When rhombohedral Sc2FeCoO6 in R3 is calculated with DFT (PBEsol), the bulk modulus is 205 GPa.